Computed values

MgZn4Se4Te in Cm
functional: HISS
calculated smallest direct gap: 2.559 eV